{"formula": "orthorhombic PtNi3Si4", "sg": "Pmc21", "case": "(001)-plane biaxial strain: +1.5%", "xc": "DFT (PBE)", "density of electronic states g(E) within roughly 0.4 eV on either side of the Fermi level [states/eV per atom]": 0.317, "average of the two in-plane principal stresses (tension taken as positive) [GPa]": 2.925}
{"formula": "hexagonal Nb3AlC2", "sg": "P63/mmc", "case": "(0001)-plane biaxial strain: +2%", "xc": "r2SCAN+D3(BJ)", "density of electronic states g(E) within roughly 0.4 eV on either side of the Fermi level [states/eV per atom]": 0.330}
{"formula": "monoclinic ordered Zr0.5Ti0.5Nb2N3", "sg": "C2", "case": "at 6 GPa", "xc": "SCAN", "density of electronic states g(E) within roughly 0.4 eV on either side of the Fermi level [states/eV per atom]": 0.348}
{"formula": "monoclinic VW4Ge3Si7", "sg": "Cm", "case": "(100)-plane biaxial strain: -3.6%", "xc": "DFT (PBE)", "density of electronic states g(E) within roughly 0.4 eV on either side of the Fermi level [states/eV per atom]": 0.229}
{"formula": "orthorhombic AlB5P6", "sg": "Amm2", "xc": "PBE+D3", "density of electronic states g(E) within roughly 0.4 eV on either side of the Fermi level [states/eV per atom]": 0.063}
{"formula": "AlB3N4", "sg": "P-6m2", "case": "at 6 GPa", "xc": "rev-vdW-DF2", "density of electronic states g(E) within roughly 0.4 eV on either side of the Fermi level [states/eV per atom]": 0.167}
{"formula": "Ti3Ta2Nb2N7", "sg": "R3m", "case": "at 12 GPa", "xc": "rSCAN", "density of electronic states g(E) within roughly 0.4 eV on either side of the Fermi level [states/eV per atom]": 0.390}
{"formula": "α-Ti3AlC2", "xc": "revTPSS", "remark": "doubtful: the average over energy may be far from the value at the Fermi level itself, and can even change the other way", "density of electronic states g(E) within roughly 0.4 eV on either side of the Fermi level [states/eV per atom]": 0.321}
{"formula": "tetragonal Ba2FeMoO6", "sg": "I4/mmm", "xc": "PBE+U", "density of electronic states g(E) within roughly 0.4 eV on either side of the Fermi level [states/eV per atom]": 0.192, "spin polarization near the Fermi level [%]": -85.46, "largest on-site spin moment [μ_B]": 3.976, "expt.": "ordered moment = 0.38 μB (tetragonal double perovskite, for Fe, 290 K, at room temperature, far below saturation value, neutron diffraction Rietveld)"}
{"formula": "InBeN", "sg": "P21/c", "xc": "PBE+D4", "density of electronic states g(E) within roughly 0.4 eV on either side of the Fermi level [states/eV per atom]": 0.090}
{"formula": "Ti7NbC4", "sg": "R3m", "xc": "DFT (PBEsol)", "density of electronic states g(E) within roughly 0.4 eV on either side of the Fermi level [states/eV per atom]": 0.567}
{"formula": "NaSb3O9", "sg": "P6/mmm", "case": "+2% biaxial strain in the (0001) plane", "xc": "DFT (PBE)", "remark": "doubtful", "density of electronic states g(E) within roughly 0.4 eV on either side of the Fermi level [states/eV per atom]": 0.537, "strain energy per atom [meV per atom]": 11.82}
{"formula": "TiTa2NbCo8", "sg": "R3m", "xc": "DFT (r2SCAN)", "density of electronic states g(E) within roughly 0.4 eV on either side of the Fermi level [states/eV per atom]": 1.085, "spin polarization near the Fermi level [%]": 1.76, "largest on-site spin moment [μ_B]": 1.547}
{"formula": "ZrTa6C7", "sg": "R-3m", "case": "at 8 GPa", "xc": "DFT (PBEsol)", "density of electronic states g(E) within roughly 0.4 eV on either side of the Fermi level [states/eV per atom]": 0.289}
{"formula": "BaTaIr6Si4", "sg": "P6/mmm", "xc": "DFT (LDA)", "remark": "doubtful", "density of electronic states g(E) within roughly 0.4 eV on either side of the Fermi level [states/eV per atom]": 0.558}
{"formula": "monoclinic ordered Sn0.5Ge0.5", "sg": "Cm", "xc": "DFT (PBEsol)", "density of electronic states g(E) within roughly 0.4 eV on either side of the Fermi level [states/eV per atom]": 0.133}
{"formula": "trigonal ordered In0.5Ga1.5SbN3", "sg": "P31m", "xc": "DFT (PBEsol)", "density of electronic states g(E) within roughly 0.4 eV on either side of the Fermi level [states/eV per atom]": 0.122}
{"formula": "Co2Al13Sn", "sg": "Amm2", "xc": "DFT (PBE)", "density of electronic states g(E) within roughly 0.4 eV on either side of the Fermi level [states/eV per atom]": 0.524}
{"formula": "orthorhombic Mo3ReSe8", "sg": "Pmm2", "xc": "GFN1-xTB (tight binding)", "remark": "doubtful: it relaxed to a cell whose proportions differ from the given one's by over 8%", "density of electronic states g(E) within roughly 0.4 eV on either side of the Fermi level [states/eV per atom]": 0.274, "GH [GPa]": 17.06, "E_VRH [GPa]": 45.03, "Hill-averaged Poisson ratio": 0.320}
{"formula": "Cu2PBr", "sg": "P-6m2", "xc": "r2SCAN+rVV10", "density of electronic states g(E) within roughly 0.4 eV on either side of the Fermi level [states/eV per atom]": 0.335}
{"formula": "hexagonal ordered VS1.5Se0.5", "sg": "P-6m2", "case": "(0001)-plane biaxial strain: +3%", "xc": "PBE+D3(BJ)", "density of electronic states g(E) within roughly 0.4 eV on either side of the Fermi level [states/eV per atom]": 0.466, "spin polarization near the Fermi level [%]": -23.27, "largest on-site spin moment [μ_B]": 0.842, "strain energy per atom [meV per atom]": 18.30, "average of the two in-plane principal stresses (tension taken as positive) [GPa]": 5.718}
{"formula": "monoclinic Hf6CN5", "sg": "C2/m", "case": "under uniaxial strain of +1.6% in the [100] direction", "xc": "DFT (r2SCAN)", "density of electronic states g(E) within roughly 0.4 eV on either side of the Fermi level [states/eV per atom]": 0.247, "strain energy per atom [meV per atom]": 4.440, "uniaxial stress σ (positive in tension) [GPa]": 7.699}
{"formula": "orthorhombic In2NiAg2Cu7", "sg": "Pmm2", "case": "in the Pt2NiAg2Cu7 lattice", "xc": "DFT (LDA)", "density of electronic states g(E) within roughly 0.4 eV on either side of the Fermi level [states/eV per atom]": 0.349}
{"formula": "rhombohedral TiNb3Ru8Al4", "sg": "R-3m", "xc": "MS2", "density of electronic states g(E) within roughly 0.4 eV on either side of the Fermi level [states/eV per atom]": 0.264}
{"formula": "RuCo2NiSi8", "sg": "Cm", "case": "+0.75% shear strain between [010] and [001]", "xc": "DFT (PBE)", "density of electronic states g(E) within roughly 0.4 eV on either side of the Fermi level [states/eV per atom]": 0.364, "strain energy per atom [meV per atom]": 0.153, "shearing stress (τ) [GPa]": 0.473}
{"formula": "orthorhombic Tl4AgInH8", "sg": "Cmmm", "xc": "r2SCAN+rVV10", "density of electronic states g(E) within roughly 0.4 eV on either side of the Fermi level [states/eV per atom]": 0.199}
{"formula": "trigonal HfNb2V3N6", "sg": "P3m1", "case": "under uniaxial strain of -1% in the [11-20] direction", "xc": "DFT (PBEsol)", "density of electronic states g(E) within roughly 0.4 eV on either side of the Fermi level [states/eV per atom]": 0.385}
{"formula": "TiMo3Se3Te5", "sg": "P3m1", "case": "+3% biaxial strain in the (0001) plane", "xc": "rev-vdW-DF2", "density of electronic states g(E) within roughly 0.4 eV on either side of the Fermi level [states/eV per atom]": 0.267, "average of the two in-plane principal stresses (tension taken as positive) [GPa]": 4.180}
{"formula": "Y2Ge2Te5", "sg": "P-3m1", "case": "P-3m1 order with 43% unlike pairs", "xc": "r2SCAN+rVV10", "remark": "doubtful", "density of electronic states g(E) within roughly 0.4 eV on either side of the Fermi level [states/eV per atom]": 0.169}
{"formula": "monoclinic ordered W0.5Mo0.5STe", "sg": "Pm", "case": "uniaxial [010] strain of +1.6%, laterally clamped", "xc": "PBE+D3(BJ)", "density of electronic states g(E) within roughly 0.4 eV on either side of the Fermi level [states/eV per atom]": 0.321, "strain energy per atom [meV per atom]": 2.309, "uniaxial stress σ (positive in tension) [GPa]": 2.203}
{"formula": "rhombohedral Fe3Au3O8", "sg": "R32", "case": "(0001)-plane biaxial strain: -3%, cell clamped out of plane", "xc": "DFT (PBE)", "density of electronic states g(E) within roughly 0.4 eV on either side of the Fermi level [states/eV per atom]": 0.541, "spin polarization near the Fermi level [%]": -66.86, "largest on-site spin moment [μ_B]": 2.300, "average of the two in-plane principal stresses (tension taken as positive) [GPa]": -10.73}
{"formula": "monoclinic ordered Sn0.5Si2.5Ge2C", "sg": "Pm", "xc": "WC", "remark": "doubtful", "density of electronic states g(E) within roughly 0.4 eV on either side of the Fermi level [states/eV per atom]": 0.211}